Computed values

| crystal | space group | functional | modulus of elasticity in shear [GPa] | modulus of elasticity [GPa] | Poisson's ratio ν | volumetric mass density [g/cm^3] | incompressibility K [GPa] | universal elastic anisotropy index |
|---|---|---|---|---|---|---|---|---|
| AlMo$_{4}$S$_{8}$ | R3m | r2SCAN | 54.7 | 138 | 0.27 | 4.73 | 98.3 | 0.10 |
| Hf$_{3}$Ni$_{4}$Ge$_{4}$ | Immm | r2SCAN | 96.9 | 245 | 0.26 | 10.9 | 173 | 0.10 |